Simulation summary

elementary step MoCl₄* → MoCl₃* + Cl* on H-covered Mo(110) with 5.3 preadsorbed H atoms per nm², 1.12 nm² cell; RPBE//rev-vdW-DF2 (remark: the barrier may be too low, as DFT didn't follow the whole path; any barrier to entering the layer is left out); transition-state energy relative to the gas-phase reactant: -3.22 eV
reaction Rh(CH2CHCHCH2)(Cp)* → Rh(Cp)* + CH2CHCHCH2* on Rh(111) precovered with 1.9 (Cp) per nm², 1.57 nm² cell; rev-vdW-DF2 (remark: this method missed its lab check on clean surfaces' barriers; the barrier may be too high, as the path starts above the reactants' lowest state; DFT didn't follow the whole path); transition-state energy relative to the gas-phase reactant: -0.41 eV
the reaction HCOOH* → COOH* + H* on Ir(211) precovered with 1.6 hfac per nm², 1.82 nm² cell, hfac: hexafluoroacetylacetonate; optB88-vdW//rev-vdW-DF2 (remark: the same calculation in rev-vdW-DF2 missed its lab check on clean surfaces' barriers; the barrier may be too high, as the path starts above the reactants' lowest state; the path may rise further; any barrier to entering the layer is left out; only an estimate, as no saddle converged); transition-state energy relative to the gas-phase reactant: -0.92 eV
reaction CoCp(CO)2* → Co(CO)2* + (Cp)* on Si-terminated CoSi2(111) precovered with 2.0 (Cp) per nm², 1.49 nm² cell; r²SCAN+rVV10//rev-vdW-DF2 (remark: the same calculation in rev-vdW-DF2 missed its lab check on clean surfaces' barriers; the layer rearranges into a higher form than its reference, and a lower one may exist; the search may have missed a lower arrangement of the layer; any barrier to entering the layer is left out; DFT didn't follow the whole path); transition-state energy relative to the gas-phase reactant: 0.36 eV
Cl loss from SiH₃Cl* to give SiH₃* and Cl* on the Si-terminated (110) facet of Mo₃Si already carrying 17.0 O adatoms per nm², 1.35 nm² cell; optB88-vdW//rev-vdW-DF2 (remark: the same calculation in rev-vdW-DF2 missed its lab check on clean surfaces' barriers; the layer has a lower arrangement that the search missed; the barrier may be too high, as the path starts above the reactants' lowest state; the surface itself rearranges; counts from the reactant's rearranged layer; the top may be too high, as its layer is in a higher form than the reactant's; the search may have missed a lower arrangement of the layer; may include a further rebuilding of the surface); transition-state energy relative to the gas-phase reactant: 2.45 eV
the reaction Ru(dmbd)(CO)3* → Ru(dmbd)(CO)2* + CO* on Ru(0001) precovered with 3.8 CO per nm², 1.59 nm² cell, dmbd: 2,3-dimethylbutadiene; rev-vdW-DF2 (remark: this method missed its lab check on clean surfaces' barriers); transition-state energy relative to the gas-phase reactant: -3.55 eV
surface step Mo(CO)₆* → Mo(CO)₅* + CO* on molybdenum/silicon-terminated tetragonal MoSi₂(110); RPBE//rev-vdW-DF2 (remark: DFT didn't follow the whole path; the saddle is mainly another motion than the bond's breaking); transition-state energy relative to the gas-phase reactant: 0.99 eV
reaction HCl* → Cl* + H* on Ru/Si-terminated CsCl-type RuSi(110) precovered with 8.2 Cl per nm², 0.97 nm² cell; rev-vdW-DF2 (remark: this method missed its lab check on clean surfaces' barriers; the layer has a lower arrangement that the search missed; the surface itself rearranges; the layer rearranges into a higher form than its reference, and a lower one may exist; the search may have missed a lower arrangement of the layer); transition-state energy relative to the gas-phase reactant: 0.37 eV
WCl₆* → WCl₅* + Cl* on Si-terminated tetragonal WSi₂(112) with 6.4 Cl/nm² preadsorbed, 1.24 nm² cell; rev-vdW-DF2 (remark: this method missed its lab check on clean surfaces' barriers; the layer has a lower arrangement that the search missed; the barrier may be too high, as the path starts above the reactants' lowest state; the surface itself rearranges; the layer rearranges into a higher form than its reference, and a lower one may exist; may include a further rebuilding of the surface; any barrier to entering the layer is left out); transition-state energy relative to the gas-phase reactant: -0.32 eV
Si₂Cl₆* → 2SiCl₃* step on Si-terminated NbSi₂(101̄2) + 16.9 Nb/nm², 1.53 nm² cell; RPBE//rev-vdW-DF2 (remark: the surface itself rearranges; the layer rearranges into a lower form than its reference; the layer is metastable; only an estimate, as no saddle converged; a reactant or product has no intact minimum); transition-state energy relative to the gas-phase reactant: -0.66 eV
splitting of surface-bound Al(CH₃)₂Cl into surface-bound Al(CH₃)₂ and Cl on the Al/Ir-terminated (110) face of IrAl already carrying 3.9 adsorbed aluminum atoms per square nanometer, 1.02 nm² cell; r²SCAN+rVV10//rev-vdW-DF2 (remark: the same calculation in rev-vdW-DF2 missed its lab check on clean surfaces' barriers); transition-state energy relative to the gas-phase reactant: -1.56 eV
the reaction Ni(acac)2* → Ni(acac)* + acac* on Ni/Si-terminated NiSi(111) precovered with 5.2 Cl per nm², 1.54 nm² cell, acac: acetylacetonate; rev-vdW-DF2 (remark: this method missed its lab check on clean surfaces' barriers; the layer rearranges into a higher form than its reference, and a lower one may exist; the search may have missed a lower arrangement of the layer; a lower path may have been missed; any barrier to entering the layer is left out; the saddle is mainly another motion than the bond's breaking; DFT didn't follow the whole path); transition-state energy relative to the gas-phase reactant: -0.84 eV
SiH₃CH₃* → SiH₂CH₃* + H* step on RhSi(011) with Si termination, MnP prototype, axes b < a < c, and 10.1 F per nm² preadsorbed, 1.58 nm² cell; r²SCAN+rVV10//rev-vdW-DF2 (remark: the same calculation in rev-vdW-DF2 missed its lab check on clean surfaces' barriers; the layer has a lower arrangement that the search missed; the surface itself rearranges; counts from the reactant's rearranged layer; may include a further rebuilding of the surface; the barrier may be too low, as DFT didn't follow the whole path; any barrier to entering the layer is left out); transition-state energy relative to the gas-phase reactant: -0.76 eV
reaction Co(tmeda)Cl2* → CoCl2* + tmeda* on Co/Si-terminated CoSi(100) precovered with 10.2 H per nm², 1.56 nm² cell, tmeda: tetramethylethylenediamine; RPBE//rev-vdW-DF2 (remark: the barrier may be too high, as the path starts above the reactants' lowest state; only an estimate, as no saddle converged; the top lies below the separated reactants or products); transition-state energy relative to the gas-phase reactant: 0.70 eV
reaction Ni(dmap)2* → Ni(CH3N(CH3)CH2C(CH3)O)(dmap)* + H* on Al/Ni-terminated NiAl(110) precovered with 11.0 H per nm², 1.64 nm² cell, dmap: 1-dimethylamino-2-propoxide; r²SCAN+rVV10//rev-vdW-DF2 (remark: the same calculation in rev-vdW-DF2 missed its lab check on clean surfaces' barriers; the saddle has no imaginary mode on a rigid slab; any barrier to entering the layer is left out); transition-state energy relative to the gas-phase reactant: -0.44 eV
reaction Ti(N(CH3)2)2Cl2* → Ti(N(CH3)2)2Cl* + Cl* on Si-terminated C54-TiSi2(111) precovered with 13.9 H per nm², 1.36 nm² cell; r²SCAN+rVV10//rev-vdW-DF2 (remark: the same calculation in rev-vdW-DF2 missed its lab check on clean surfaces' barriers; the surface itself rearranges; may include a further rebuilding of the surface; any barrier to entering the layer is left out); transition-state energy relative to the gas-phase reactant: 0.40 eV